First-principles data

At the r2SCAN meta-GGA level, hexagonal Al₂Cu₃La (P6/mmm) (remark: doubtful) shows a D(E) averaged from about 0.2 eV below to about 0.2 eV above E_F of 0.421 states/eV per atom.
According to r2SCAN meta-GGA, orthorhombic SrGe₂Te₃ (Immm) has a volume per atom of 30.8 A^3/atom.
According to r2SCAN meta-GGA, trigonal Mo₂WS₂Te₄ (P3m1) has a theoretical band gap of 0.00 eV.
At the r2SCAN meta-GGA level, rhombohedral W₃Ta₅ (R32) (-1% uniaxial strain along [0001]) shows a D(E) averaged from about 0.2 eV below to about 0.2 eV above E_F of 0.958 states/eV per atom.